Simulation summary

Within DFT (r2SCAN), Sc2WO5 (P2_1/c) is found to have a formation energy of -3.1 eV per atom.
Within DFT (r2SCAN), PrMn2Si2 (I4/mmm) is found to have a bulk modulus of 90 GPa.